Calculated properties

SnThTe3 (Pnma, #62) | r²SCAN+rVV10 | cell volume per atom: 39.1 Å^3/atom